compound & space group & method & result \\
\hline
Ag3AsSe4 & I-42m & r2SCAN+rVV10 & field gradient Vzz (As) 0.35 ×10²¹ V/m²; field gradient's asymmetry (As) 0.00; quadrupole coupling size (As) 2.65 MHz; highest NQR line (As) 1.33 MHz; field gradient Vzz (Se) 45.1 ×10²¹ V/m²; field gradient's asymmetry (Se) 0.05 \\
FeNi2GaN & P4/mmm & r²SCAN & field gradient Vzz (Fe) -4.32 ×10²¹ V/m²; field gradient's asymmetry (Fe) 0.00; field gradient Vzz (Ni) 2.31 ×10²¹ V/m²; field gradient's asymmetry (Ni) 0.72; quadrupole coupling size (Ni) 9.04 MHz; highest NQR line (Ni) 4.89 MHz \\